Crystal; Symmetry; Case; Functional; Remark; E_form [eV]; observed
WMoB4; R3m; neutral W-on-Mo antisite, 24-atom cell, from the pure elements; PBE; doubtful: it includes the strain energy of another functional's geometry; 0.28; -
tantala (Ta2O5); Cmmm; neutral O vacancy (V_O) (site 1 of 3), Ta-rich environment, 28 atoms per supercell; PBEsol; -; 1.83; -
CaF2-type cobalt disilicide; -; neutral Si vacancy (V_Si), Si-rich environment, 48 atoms per supercell; SevenNet-l3i5 (machine-learned potential); -; 1.86; -
platinum (Pt); -; neutral Pt vacancy (V_Pt), 27-atom simulation cell, with respect to the elemental phases; LDA; doubtful: it includes the strain energy of another functional's geometry; 1.31; Pt (fcc, Fm-3m): vacancy formation energy = 1.51 eV (monovacancy, quenching)
HfZrGe2O8; C2; neutral F interstitial, 24-atom cell, from the pure elements; SevenNet-0 (machine-learned potential); -; 1.46; -
LuNi2Si2; I4/mmm; neutral Ni vacancy (V_Ni), biaxially strained by -1% in the (001) plane, supercell of 25 atoms, pure-element chemical potentials; WC; doubtful: it includes the strain energy of another functional's geometry; 1.54; -
Ru; Fm-3m; neutral O interstitial, 27-atom cell, from the pure elements; MACE-MPA-0 (machine-learned potential); -; 0.51; -
HfSnSSe3; P3m1; neutral Hf vacancy (V_Hf), 24-atom simulation cell, with respect to the elemental phases; PBE; doubtful: it includes the strain energy of another functional's geometry; 6.94; -
NbMo3S8; P-6m2; neutral S vacancy (V_S) (site 1 of 4), 36-atom simulation cell, with respect to the elemental phases; PBE+D3(BJ); -; 3.34; -
NaCl-type strontia; -; neutral Sr vacancy (V_Sr), Sr-rich environment, 32 atoms per supercell; r²SCAN; -; 8.19; -
Sc2SeTe2; P-6m2; neutral antisite Se on the Te sublattice (Se_Te), 35-atom simulation cell, with respect to the elemental phases; PBE; -; -0.46; -
ordered In0.5Ga1.5O3; Cm; neutral O vacancy (V_O) (site 3 of 6), 30-atom simulation cell, with respect to the elemental phases; PBE+D4; doubtful: it includes the strain energy of another functional's geometry; 4.21; -